a free-standing (-111) slab of monoclinic (P21/c) HfO<sub>2</sub> with 6 cation layers (with 2 H2O taken up on each face, doped with 2 N for O and 1 O vacancy per 44 Å² cell, dopants in the middle layers) was studied in r2SCAN+rVV10 (remark: not checked against measurements), where its mean cation CN of N equals 4, its average length of the bonds formed by nitrogen equals 2.120 Å, its mean N Bader charge equals -1.70 e, its shortest distance from O vacancy to N equals 2.23 Å, its minimum distance between nitrogen atoms equals 3.68 Å and its mean change of the bond vectors well away from the dopants equals 0.02 Å.
an unsupported ultrathin film of alpha-phase Al<sub>2</sub>O<sub>3</sub> (corundum, R-3c) consisting of 7 cation layers parallel to (0001) (indexed on a 4.8 × 4.8 × 13.0 Å cell, 2×2 cell, bare, doped with 2 N for O and 1 O vacancy per 78 Å² cell, dopants in the middle layers) was studied in r2SCAN+rVV10 (remark: not checked against measurements), where its mean cation CN of N equals 4, its average length of the bonds formed by nitrogen equals 1.875 Å, its mean N Bader charge equals -2.33 e, its shortest distance from O vacancy to N equals 2.31 Å, its minimum distance between nitrogen atoms equals 5.10 Å and its mean change of the bond vectors well away from the dopants equals 0.01 Å.
an isolated slab with 6 metal-atom layers built from bulk ferroelectric Pca21 Hf<sub>0.5</sub>Zr<sub>0.5</sub>O<sub>2</sub> in the (111) orientation (polar axis c, Hf and Zr in alternate planes, with 1 × (OH⁻ added on the positive face and H⁺ added on the negative face), doped with 2 N for O and 1 O vacancy per 45 Å² cell, dopants in the middle layers) was studied in r2SCAN+rVV10 (remark: not checked against measurements), where its mean cation CN of N equals 4, its average length of the bonds formed by nitrogen equals 2.140 Å, its mean N Bader charge equals -1.71 e, its shortest distance from O vacancy to N equals 4.15 Å, its minimum distance between nitrogen atoms equals 4.36 Å and its mean change of the bond vectors well away from the dopants equals 0.05 Å.